First-principles data

When Li3UV2S6 in C2/m is calculated with r²SCAN, the net magnetic moment μ is 0.58 Bohr magnetons per atom.
We ran r²SCAN+rVV10 on CeEuTe4 in P4mm and found that its net magnetic moment μ is 1.26 Bohr magnetons per atom.